Computed values

4H-silicon carbide, defect pair of vanadium on the silicon site and interstitial hydrogen, Si(k) site, total magnetization 1 μ_B (q = -1) and 2 μ_B (q = -2) / DD-r2SCAN (remark: such values missed their lab check) / photon energy of vertical emission on electron capture at charge -1, if radiative: 0.58 eV / vertical optical ionization energy, electron to the conduction band, initial charge state -2: 1.29 eV / classical (Franck-Condon) emission energy for radiative hole capture at charge -2: 2.21 eV / vertical valence-band-to-defect transition energy, initial charge -1: 2.92 eV
a-In–Ga–Zn–O with cation ratio In:Ga:Zn = 2:1:3, Zn atom (neighbours O at 2.01, 2.01 and 2.08 Å; H at 1.73 Å; nearest metal Zn at 3.05 Å; 1.73 Å from the defect) at an O vacancy holding one H (charge +1; as H on metal; the missing O was bonded to 2 In and 2 Zn; nearest metals Zn at 2.0 Å, In at 2.3 Å, In at 2.3 Å, Zn at 3.0 Å and Zn at 3.1 Å) / r²SCAN (remark: such values missed their lab check; a learned potential made the glass) / zinc-67 quadrupolar coupling C_Q: 15.7 MHz / EFG tensor asymmetry: 0.85
O vacancy with added H near the amorphous La₂O₃/amorphous HfO₂ interface, at a depth of 0.5 Å in amorphous HfO₂ from interface 1 / HSE06 (remark: one site in one model; a lower structure may be missing; the passivant doesn't stay bonded at the defect; includes a wider rearrangement of the stack; not checked against measurements) / passivation energy with respect to molecular H₂ for EF at midgap of amorphous La₂O₃ (exothermic < 0): -0.69 eV
RhSi (rhodium silicide) (space group Pnma), Brᵢ migration, parallel to [010], the direction of highest diffusivity, at equilibrium Br replaces one Si and pushes it off its site / r2SCAN+rVV10 + harmonic transition-state theory on rescaled r2SCAN geometries and vibrations (remark: not checked against measurements; the lowest interstitial has a host atom off its site, which may take a high barrier to reach; the small cell strains the interstitial, raising its energy; the small cell strains the saddle, raising its energy; a lower path may have been missed; most of the impurity would be trapped at vacancies, so a measured diffusivity would be lower) / log₁₀ D (D in m²/s) at 100 °C: -36.7 / log₁₀ D (D in m²/s) at 400 °C: -23.4 / log₁₀ D (D in m²/s) at 800 °C: -17.3 / apparent activation energy of the diffusion coefficient at 400 °C: 2.21 eV / log10 of the diffusion pre-exponential factor D0 (m²/s) at 400 °C: -6.9
an O vacancy with added F near the interface of orthorhombic Hf0.5Zr0.5O2(100) on amorphous SiO2, 1.8 Å into the orthorhombic Hf0.5Zr0.5O2 from interface 1 / HISS (remark: one site in one model; the defect moves or rebonds away from this site; not checked against measurements) / ΔEr of passivation by F₂ gas (ΔEr < 0 exothermic), EF = midgap of orthorhombic Hf₀.₅Zr₀.₅O₂: -2.98 eV / passivation reaction energy (negative if exothermic) from HF, releasing 1/2 H2 (Fermi level at mid-gap of orthorhombic Hf0.5Zr0.5O2): 0.06 eV
amorphous In-Zn oxide (In:Zn = 1:3), Zn atom (neighbours O at 2.02, 2.04, 2.10, 2.11 and 2.13 Å; nearest metal Zn at 2.82 Å), defect-free, quenched sample 5 / r²SCAN (remark: not checked against measurements; a learned potential made the glass) / initial-state contribution to the Zn 1s binding energy shift from the average over Zn atoms in the defect-free film: -0.04 eV
a-Hf₂Si₂O₅N₂, reaction Hf-O + HCl → Hf-Cl + H-O of one molecule with one Hf-O bond, one 2.04 Å Hf-O bond singled out for a low TS, attacked Hf center bearing 2 N and 3 O, outgoing O attached to 3 Hf with its other bonds 100° and 143° from the one that breaks / r2SCAN+rVV10 (remark: this method missed its lab check on reaction energies; a learned potential made the glass; the search is unsure in glasses with a metal; the molecule splits at another bond first; the attacked bond doesn't fully break) / overall reaction energy from the free gas molecule and guest-free glass to the product (negative if downhill): -1.16 eV
wurtzite CdS (P63mc) with an In-for-Cd substitution level of 2.78%, 5.5×10²⁰ per cm³, periodically repeated neutral impurity, at the pure host's r2SCAN+rVV10 lattice constants, SOC not included / LAK on r2SCAN geometries (remark: the same calculation in HSE06 missed its lab check) / EF − EV: 2.785 eV / shift of the absorption edge to higher energy: 0.922 eV / electron effective mass from the plasma frequency: 0.398 m_0 / bare free-carrier plasmon energy: 1.39 eV